Calculated properties

Calculations on a ferroelectric Pca2_1 Hf$_{0.5}$Zr$_{0.5}$O$_2$(001) film sandwiched between W(110) electrodes under short-circuit conditions (8-cation-plane ordered-alloy film, bcc W electrodes strained to the film's in-plane lattice, abrupt monodomain model, P referenced to cubic fluorite, P pointing up (bottom to top), one O interstitial between cation planes 4 and 5 counted from the bottom, 1 per 79 Å², charge-neutral supercell, layers numbered from the interface P points away from) with r2SCAN+rVV10 (remark: not checked against measurements) yield an average Bader charge of the cations in cation plane 7 of 2.66 e and an average Bader charge of the cations in cation plane 8 of 2.28 e.
Calculations on the band of the antisymmetric Si-C stretch of CH3 bonded to Si (mixed with the rock of CH3 bonded to Si; the higher in wavenumber of 2 such; one mode per cell) at the reacting site after the step SiMe3Cl → SiMe3* + Cl* on bare Si(100), with buckled dimers (p(2×2)) (1.2 nm² cell) with r2SCAN+rVV10 (remark: the product may have lower forms) yield an average length of the bonds undergoing the stretching vibration of 1.870 Å, a Cartesian force constant of the bonded pair projected onto the bond axis of 14.3 eV/Å² and a portion of the band attributable to the stated motion of 44 %.
With HSE06-D3(BJ)//r2SCAN+rVV10, we obtain for the reaction Pd(Me2amd)* + Cl* + H(Me2amd)(g) → Pd(Me2amd)2* + HCl(g) (Me2amd = N,N'-dimethylacetamidinate) at a top Pd atom (originally bonded to 4 Cl) on (110)-oriented α-PdCl$_2$ (in-plane supercell area: 1.55 nm2) (remark: not checked against measurements) a ΔE$_{uptake}$ of the ligand of 0.23 eV.
With ωB97M-V/SMD//B3LYP-D4, we obtain for the intermediate in the aqueous oxidation of the Si-C bond of Si(OH)F2-CH3 (a cluster model of a low-k organosilicate) by peracetic acid (3 further explicit waters, etchant at 1 mol/L, multistep oxidation; at this point: adduct) a bond order (Wiberg) of the Si–C linkage to the departing fragment of 0.75, an IAO atomic charge at the Si centre of 1.81 e and an intrinsic atomic orbital (IAO) charge of the departing carbon of -0.92 e.
Calculations on gaseous GaH(OiPr) (name: hydrido(isopropoxo)gallium) with G0W0@ωB97X-D3(BJ)//ωB97X-D3(BJ) (remark: not checked against measurements) yield an E$_B$ of occupied level 1 (numbered from the HOMO, degenerate levels grouped) of 7.9 eV, an E$_B$ of occupied level 2 (numbered from the HOMO, degenerate levels grouped) of 10.2 eV, an E$_B$ of occupied level 3 (numbered from the HOMO, degenerate levels grouped) of 10.4 eV, an E$_B$ of occupied level 4 (numbered from the HOMO, degenerate levels grouped) of 11.0 eV, an E$_B$ of occupied level 5 (numbered from the HOMO, degenerate levels grouped) of 12.1 eV and an E$_B$ of occupied level 6 (numbered from the HOMO, degenerate levels grouped) of 12.7 eV.
With r²SCAN, we obtain for the H interstitial paired with K replacing Sn in α-SnO (space group P4/nmm, #129) (charge 0, C1 but nearly Cs symmetry, local vibrational mode: the 3rd highest of 3, a bend or wag of H across its bond to O) (remark: the structure may be metastable in r2SCAN) a H→D isotope shift of the defect's harmonic vibrational frequency of -208.1 cm-1, a H/D wavenumber ratio in the harmonic approximation on deuteration of the defect of 1.361 and a change in harmonic vibrational frequency on ¹⁸O labelling of one ¹⁶O lying 0.98 Å from the H of the defect of -1.4 cm-1.
Calculations on the reaction in which OH⁻ cleaves the Ge–N bond of GeF$_3$-NH$_2$, a model fragment of an oxidised germanium nitride surface, in an aqueous medium (3 added explicit waters, c(etchant) = 1 mol/L, along the associative path) with ωB97M-V/SMD//B3LYP-D4 (remark: this method missed its lab check) yield a Gibbs free energy of the fourth transition state (Ge-N bond cleavage) relative to the separated reactants at 25 °C of -91.5 kJ/mol and a Gibbs free energy change from the separated reactants to the product complex at 25 °C of -115.5 kJ/mol.
Calculations on Ba replacing Ge in cristobalite-like GeSe$_2$ (space group I$\bar{4}$2d, #122) with DD-RSH-CAM (remark: this charge state isn't settled) yield a shortest Ba–Se bond length, q = 0 of 3.01 Å, a Δr(Ba) from the lattice site, q = 0 of 3.01 Å, a shortest Ba–Se bond length, q = -2 of 3.03 Å and a Δr(Ba) from the lattice site, q = -2 of 0.10 Å.
Calculations on In–P bond oxidation in In(OH)$_2$(H$_2$O)-PH$_2$ (InP model cluster) by aqueous HO$_2$⁻ (3 additional explicit water molecules, 1 M etchant, stepwise oxidation) with ωB97M-V/SMD//B3LYP-D4 (remark: this method missed its lab check; includes the metal's uptake of water; the metal may hold too few waters) yield a Gibbs free energy change from the isolated reactants to the third transition state (coupled In-P cleavage and H transfer) at 25 °C of -314.3 kJ/mol.
With HSE, we obtain for Hf replacing Al paired with Ge replacing Al in sapphire (Al$_2$O$_3$) (charge -1, spin 1/2, about C3 symmetry, nucleus: O with 4 Al at 1.81 to 2.02 Å, 4.2 Å from the atom with the most spin, mean of 3 alike) a smallest-magnitude principal value of the ¹⁷O hyperfine tensor of -3.00 MHz, a ¹⁷O principal hyperfine coupling constant (middle by magnitude) of -3.03 MHz, a ¹⁷O principal hyperfine coupling constant (largest in magnitude) of -4.32 MHz and a core-polarization contribution to the ¹⁷O isotropic hyperfine coupling constant of 0.20 MHz.
With r2SCAN+rVV10, we obtain for the etch step (*O)3SiF + HCl(g) → (*O)2SiClF + *OH (HCl breaking the Si-O back bond) on α-cristobalite SiO2(101) with 4.9 NH2 per nm² (1.63 nm² cell) (remark: the surface is metastable, as it has a lower form) a HOMO level of the slab before the etch step (E$_{vac}$ = 0) of -5.86 eV, a lowest unoccupied orbital energy of the initial slab on the absolute vacuum scale of -0.60 eV and a μ$_⊥$(TS) − μ$_⊥$(initial surface) per cell, positive toward the vacuum of -0.32 e Å.
With HISS + transition-state theory with a kT/h prefactor, we obtain for near-interfacial oxygen vacancy in the Al$_2$SiO$_5$/GaN(0001) system (2.4 Å into the amorphous Al2SiO5 from interface 1, the Ga face, (0001), of GaN against Al2SiO5, total charge +1, reaction: among the atoms of Si-H-Si, a step that breaks O-Al, O-Si, O-Al and Si-H and forms O-H, Al-O and Si-Si) (remark: one path at one site in one model; a more direct path may be much lower; not checked against measurements) a log10 of the ZPE-corrected forward rate constant in s⁻¹ at 125 °C of -25.6 and a log10 of the ZPE-corrected forward rate constant in s⁻¹ at 400 °C of -9.7.